* ZrS (Cmcm): OFR2 density of states N(E) averaged over approximately E$_F$ ± 0.4 eV 0.393 states/eV per atom
* trigonal ordered In$_{0.5}$Ga$_{0.5}$S$_{0.5}$Te$_{0.5}$ (P-3m1), biaxially strained by -0.5% in the (0001) plane: r2SCAN+D3(BJ) total energy per atom referenced to zero strain 0.382 meV per atom, mean in-plane stress σ$_∥$ (positive = tensile) -0.440 GPa
* orthorhombic ZrTaSi$_2$Te$_2$ (Imma): r2SCAN+D3(BJ) ΔH$_f$ -0.7 eV/atom
* hexagonal RbCaAt$_3$ (P6$_3$/mmc): r2SCAN+D3(BJ)-ATM relative permittivity ε$_r$ (electronic contribution, averaged over directions) 3.609, static refractive index n(0) averaged over directions 1.900, refractive index difference n$_e$ − n$_o$ -0.010
* HfTaO4 (I41md): PET-OMat-S (machine-learned potential) elastic stiffness coefficient c$_{44}$ 87.98 GPa, ν (Hill average) 0.328, longitudinal sound speed in the polycrystalline material 6.027 km/s, v$_t$ (polycrystal) 3.047 km/s, Θ$_D$ (elastic) 439.7 K
* tetragonal ordered Nb$_{0.25}$Ta$_{0.75}$ (P4/mmm): DFT-LDA compression modulus 210 GPa
* rhombohedral ordered Hg$_{0.75}$Cd$_{0.25}$S$_{0.25}$Se$_{0.75}$ (R3m): SevenNet-l3i5 (machine-learned potential) lowest Γ-point phonon frequency excluding acoustic modes (imaginary reported as negative) -72.38 cm⁻¹
* orthorhombic Ba$_2$MgInZn$_2$Ga$_4$ (C222), biaxially strained by -0.5% in the (001) plane: TASK (remark: doubtful) density of states N(E) averaged over approximately E$_F$ ± 0.2 eV 0.357 states/eV per atom
* monoclinic PNO (Cc), biaxially strained by -1.5% in the (001) plane: PET-OMAD-S (machine-learned potential) cell volume per atom 13 A^3/atom
* tetragonal Y$_6$AlSn (P4/mmm): DFT (PBEsol) (remark: without LO-TO splitting) highest Γ-point phonon frequency 197 cm⁻¹
* hexagonal ZrWSi (P-62m): HSE12s computed E$_g$ 0.0 eV
* tetragonal Co$_2$ZrGe$_2$ (I4/mmm): AM05 density of states N(E) averaged over approximately E$_F$ ± 0.4 eV 0.746 states/eV per atom
* orthorhombic Mg$_2$La$_3$Ga (Cmmm): PET-OMat-S (machine-learned potential) shear modulus (VRH average) 18.89 GPa, Young's modulus (Voigt–Reuss–Hill average) 48.49 GPa, ν (Hill average) 0.284, longitudinal sound speed in the polycrystalline material 3.533 km/s, v$_t$ (polycrystal) 1.941 km/s, Θ$_D$ (elastic) 208.4 K
* monoclinic Tl$_2$BaSn$_2$Te$_4$ (C2/m), +3% axial strain along [010] at fixed cross-section: r2SCAN+rVV10 total energy per atom referenced to zero strain 5.012 meV per atom, uniaxial normal stress (compression negative) 1.437 GPa
* RbTaF6 (Fm-3m), +1% uniaxial strain along [001]: r2SCAN+D3(BJ)-ATM total energy per atom referenced to zero strain 0.298 meV per atom, uniaxial normal stress (compression negative) 0.354 GPa
* orthorhombic Mo$_3$B$_4$ (Immm): HSE06 hybrid DFT density of states N(E) averaged over approximately E$_F$ ± 0.2 eV 0.338 states/eV per atom, shear modulus (VRH average) 202.2 GPa, Young's modulus (Voigt–Reuss–Hill average) 505.3 GPa, ν (Hill average) 0.250, longitudinal sound speed in the polycrystalline material 8.547 km/s, v$_t$ (polycrystal) 4.936 km/s